Formula, Space group, Method, Enthalpy of formation [eV/atom]
Ni5Ag2Sb (nickel silver antimonide), No. 139, HSE06, 0.07
BaNiO8S2, No. 148, MS0, -1.94